Simulation summary

1. gas-phase dissociation Ir(MeCp)(chd)⁺ → Ir(chd)⁺ + MeCp, chd: 1,3-cyclohexadiene: ωB97M-V//ωB97X-D3(BJ) (remark: not checked against measurements) energy of dissociation at 0 K 4.90 eV
2. gas-phase dissociation MoCpCl⁻ → MoCl + Cp⁻: ωB97M-V//ωB97X-D3(BJ) (remark: not checked against measurements) energy of dissociation at 0 K 2.97 eV